Simulation summary

Task: estimate the HSE06 result for a (001) film of Mg6Pt5Ag (about 14 Å thick ({101} on the underlying tetragonal axes), with Zn for the outermost Mg).
Answer: work function Φ 4.66 eV

Q: What does rev-vdW-DF2 give for BaSe3 [Cmcm]?
A: The formation energy is -1.02 eV/atom.

Q: What does PBEsol give for a thin film exposing the (010) face of FePd5 (about 11 Å thick, with Ni for the outermost Pd)?
A: The work function Φ is 4.69 eV.

Q: What does PBEsol give for FePt3Ni12 [Fmmm, orthorhombic]?
A: The density of electronic states g(E) within roughly 0.4 eV on either side of the Fermi level is 1.341 states/eV per atom, the near-EF spin polarization is -49.88 % and the largest atomic spin magnetic moment is 2.944 μB.

Q: What does r2SCAN give for S substituting for I in Na4BrI3 [Pm-3m] (1 in 12) (remark: doubtful)?
A: The calculated HOMO-LUMO energy gap ΔEHL is 0.990 eV.

Task: estimate the HSE06 result for a neutral vacant Zn site (5-fold site) in Sr2Pd4Zn3Al [P-4m2, tetragonal] (30-atom cell, from the pure elements) (remark: doubtful: it includes the strain energy of another functional's geometry).
Answer: ΔEf 1.17 eV

Q: What does MS1 give for the (11-20) surface of BaPd2Ge [R-3m] (13.1 Å film)?
A: The density of electronic states g(E) within roughly 0.2 eV on either side of the Fermi level is 0.538 states/eV per atom.

Task: estimate the HSE06 result for Pb8Se5Te3 [P2/m, monoclinic].
Answer: calculated widest DOS gap near the Fermi level EF 0.705 eV and calculated HOMO-LUMO energy gap ΔEHL 0.705 eV

Task: estimate the r2SCAN result for the (100) facet of IrRh2Co4 [C2/m, monoclinic] (12.7 Å film).
Answer: magnetic moment 1.43 μB per atom

Q: What does MACE-MPA-0 (machine-learned potential) give for neutral antisite S on the Mg sublattice in BaMg2S3 [Immm, orthorhombic] (30-atom cell, from the pure elements)?
A: The ΔEf is 4.26 eV.

Q: What does PBEsol give for Sc2Pt4AlSi3 [P-4m2]?
A: The density of electronic states g(E) within roughly 0.4 eV on either side of the Fermi level is 0.513 states/eV per atom.

Task: estimate the r²SCAN+D3(BJ)-ATM result for the (11-20) facet of MgTiN2 [R-3m, rhombohedral] (7.5 Å film).
Answer: surface energy σ 3.01 J m⁻²